aqueous [WO3Cl2]³⁻, trigonal bipyramidal, doublet by ωB97M-V/SMD//B3LYP-D4 with 12 explicit outer waters (remark: a species may have a lower form) => total intrinsic atomic orbital charge on the outer waters -0.84 e
aqueous [Cr(C2H8NO)(OH)(H2O)4]³⁺, octahedral, quartet, ligand bound by 1 alcohol OH, protonated at amine N and coordinated alcohol O; ligand, in any protonation state: ethanolamine by ωB97M-V/SMD//B3LYP-D4 with 12 explicit outer waters => total intrinsic atomic orbital charge on the outer waters 0.77 e
[CeO(C<sub>2</sub>H<sub>5</sub>NO<sub>2</sub>)(H<sub>2</sub>O)<sub>5</sub>]2+ in water, pentagonal bipyramidal, singlet, ligand bound by 1 carboxyl O, protonated at amine N; ligand, in any protonation state: glycinate by ωB97M-V/SMD//B3LYP-D4 with 12 explicit outer waters (remark: a species may have a lower form) => total intrinsic atomic orbital charge on the outer waters 0.47 e
aqueous [Ge(C2H2O3)(OH)3]⁻, trigonal bipyramidal, singlet, ligand bound by 1 alcohol O and 1 carboxyl O; ligand, in any protonation state: glycolate by ωB97M-V/SMD//B3LYP-D4 with 12 explicit outer waters => total intrinsic atomic orbital charge on the outer waters -0.36 e
aqueous [Hf(C4H3O5)(OH)(H2O)3], capped octahedral, singlet, ligand bound by 1 alcohol O and 2 carboxyl O; ligand, in any protonation state: L-malate by ωB97M-V/SMD//B3LYP-D4 with 12 explicit outer waters => total intrinsic atomic orbital charge on the outer waters 0.06 e
[Pt(C<sub>2</sub>H<sub>3</sub>N<sub>3</sub>)(OH)<sub>4</sub>(H<sub>2</sub>O)](aq), octahedral, singlet, ligand bound by 1 ring N, protonated at ring N; ligand, in any protonation state: 1,2,4-triazole by ωB97M-V/SMD//B3LYP-D4 with 12 explicit outer waters => total intrinsic atomic orbital charge on the outer waters -0.27 e
[Ga(C<sub>6</sub>H<sub>6</sub>NO<sub>6</sub>)(H<sub>2</sub>O)<sub>2</sub>](aq), octahedral, singlet, ligand bound by 1 amine N and 3 carboxyl O; ligand, in any protonation state: nitrilotriacetate by ωB97M-V/SMD//B3LYP-D4 with 12 explicit outer waters => total intrinsic atomic orbital charge on the outer waters 0.06 e
aqueous [Te(C2H3O2)(OH)3(H2O)2], octahedral, singlet, ligand bound by 1 carboxyl O; ligand, in any protonation state: acetate by ωB97M-V/SMD//B3LYP-D4 with 12 explicit outer waters => total intrinsic atomic orbital charge on the outer waters 0.05 e
[TiO(C<sub>2</sub>H<sub>4</sub>NO<sub>2</sub>)<sub>2</sub>(OH)<sub>2</sub>]²⁻ in aqueous solution, octahedral, singlet, ligand bound by 2 amine N and 1 carboxyl O; ligand, in any protonation state: glycinate by ωB97M-V/SMD//B3LYP-D4 with 12 explicit outer waters => total intrinsic atomic orbital charge on the outer waters -0.70 e
[Ge(C<sub>6</sub>H<sub>5</sub>O)(OH)<sub>4</sub>]⁻ dissolved in water, trigonal bipyramidal, singlet, ligand bound by 1 phenolic O; ligand, in any protonation state: phenolate by ωB97M-V/SMD//B3LYP-D4 with 12 explicit outer waters => total intrinsic atomic orbital charge on the outer waters -0.31 e
[AsO(C<sub>6</sub>H<sub>4</sub>O<sub>2</sub>)]⁻ dissolved in water, trigonal pyramidal, singlet, ligand bound by 2 phenolic O; ligand, in any protonation state: catecholate by ωB97M-V/SMD//B3LYP-D4 with 12 explicit outer waters => total intrinsic atomic orbital charge on the outer waters -0.39 e
aqueous [Zr(C4H3O6)(OH)2(H2O)2]⁻, pentagonal bipyramidal, singlet, ligand bound by 1 alcohol O, 1 alcohol OH and 1 carboxyl O, protonated at coordinated alcohol O; ligand, in any protonation state: L-tartrate by ωB97M-V/SMD//B3LYP-D4 with 12 explicit outer waters => total intrinsic atomic orbital charge on the outer waters -0.21 e